## In6PtGe2O9 (Fm-3m, No. 225), hole-type charge carriers
r2SCAN + SOC results
Seebeck coefficient at room temperature and a carrier concentration of 1e+18 cm⁻³: 715 μV K⁻¹
Seebeck coefficient at room temperature and a carrier concentration of 1e+19 cm⁻³: 517 μV K⁻¹
Seebeck coefficient at room temperature and a carrier concentration of 1e+20 cm⁻³: 323 μV K⁻¹
Seebeck coefficient at room temperature and a carrier concentration of 1e+21 cm⁻³: 147 μV K⁻¹

## YPt2Sn (P63/mmc)
r2SCAN meta-GGA results
dω_max/dP: 2.6 cm-1/GPa
mode Grüneisen parameter γ(ω_max): 2.03
minimum mode Grüneisen parameter for frequencies at or above 50 cm-1: 1.2
bulk modulus: 139 GPa

## InKP2S7 (C2, No. 5), mobile electrons
r2SCAN + SOC results
Seebeck coefficient at room temperature and a carrier concentration of 1e+18 cm⁻³: -634 μV K⁻¹
Seebeck coefficient at room temperature and a carrier concentration of 1e+19 cm⁻³: -436 μV K⁻¹
Seebeck coefficient at room temperature and a carrier concentration of 1e+20 cm⁻³: -242 μV K⁻¹
Seebeck coefficient at room temperature and a carrier concentration of 1e+21 cm⁻³: -77 μV K⁻¹

## SnZnP14 (Pnma, No. 62), mobile electrons
HSE06 hybrid DFT results
Seebeck coefficient at 900 K and a carrier concentration of 1e+18 cm⁻³: -733 μV K⁻¹
Seebeck coefficient at 900 K and a carrier concentration of 1e+19 cm⁻³: -535 μV K⁻¹
Seebeck coefficient at 900 K and a carrier concentration of 1e+20 cm⁻³: -337 μV K⁻¹
Seebeck coefficient at 900 K and a carrier concentration of 1e+21 cm⁻³: -146 μV K⁻¹

## GaZn2PN4 (I-4, No. 82)
r2SCAN meta-GGA results
remark: signs depend on the cell's orientation
frequency-doubling coefficient d14: 4.83 pm/V
frequency-doubling coefficient d31: -0.78 pm/V

## Ag2SeO4 (Fddd, No. 70)
r2SCAN meta-GGA results
remark: without LO-TO splitting
highest phonon wavenumber at q = 0 (without LO–TO splitting): 835 1/cm

## In2Zn5Ba3O11 (F-43m, No. 216), at a temperature of 300 K
r2SCAN meta-GGA results
phonon frequency at 50% of cumulative κ_lat (grain size 100 nm): 46 1/cm
phonon frequency at 90% of cumulative κ_lat (grain size 100 nm): 125 1/cm

## Nb3Si (I-4, No. 82)
r2SCAN meta-GGA results
Nb–Si nearest-neighbor distance: 2.59 angstrom

## Al2Ca5Sb6 (Pbam, No. 55), hole-type charge carriers
HSE06 + SOC results
Seebeck coefficient at 600 K and a carrier concentration of 1e+18 cm⁻³: 430 μV K⁻¹
Seebeck coefficient at 600 K and a carrier concentration of 1e+19 cm⁻³: 388 μV K⁻¹
Seebeck coefficient at 600 K and a carrier concentration of 1e+20 cm⁻³: 194 μV K⁻¹
Seebeck coefficient at 600 K and a carrier concentration of 1e+21 cm⁻³: 21 μV K⁻¹

## orthorhombic CaCl2 (Pnnm, No. 58), hole-type charge carriers
r2SCAN + SOC results
Seebeck coefficient at 600 K and a carrier concentration of 1e+18 cm⁻³: 836 μV K⁻¹
Seebeck coefficient at 600 K and a carrier concentration of 1e+19 cm⁻³: 638 μV K⁻¹
Seebeck coefficient at 600 K and a carrier concentration of 1e+20 cm⁻³: 440 μV K⁻¹
Seebeck coefficient at 600 K and a carrier concentration of 1e+21 cm⁻³: 247 μV K⁻¹

## BiBa2O4 (P1, No. 1)
r2SCAN + SOC results
remark: The undoped crystal's own electrons and holes change the coefficient by 10 μV/K or more up to 10¹⁹ per cm³ at 300 K, up to 10²⁰ at 600 K and up to 10²⁰ at 900 K, and the second set's often at heavier doping and lower temperature too. Those values, of which some even have their sign reversed, hang on the gap, and on giving electrons and holes the same relaxation time. r2SCAN usually makes a gap too narrow. HSE06 gives these bands a gap of 0.59 eV
undoped electrical conductivity over relaxation time at room temperature: 0.075 ×10¹⁸ per Ω m s
undoped electrical conductivity over relaxation time at 600 K: 1.4 ×10¹⁸ per Ω m s
undoped electrical conductivity over relaxation time at 900 K: 4.5 ×10¹⁸ per Ω m s

## LiGe2N3 (Cmc2_1, No. 36), mobile electrons
HSE06 + SOC results
Seebeck coefficient at 900 K and a carrier concentration of 1e+18 cm⁻³: -490 μV K⁻¹
Seebeck coefficient at 900 K and a carrier concentration of 1e+19 cm⁻³: -294 μV K⁻¹
Seebeck coefficient at 900 K and a carrier concentration of 1e+20 cm⁻³: -123 μV K⁻¹